Computed values

HSE06 gives Rb2ZnO2 [Ibam] a theoretical least direct gap of 3.58 eV.

HSE06 predicts that lithia [P-62m, #189] has a theoretical least direct gap of 7.11 eV.